DFT results

At the LAK level, HfZrGeSiO8 in I-4 (remark: doubtful: it includes the strain energy of another functional's geometry) shows an excess enthalpy over a mechanical mixture of I-4 Hf<sub>2</sub>GeSiO<sub>8</sub> and I-4 Zr<sub>2</sub>GeSiO<sub>8</sub> of 1.079 meV per atom.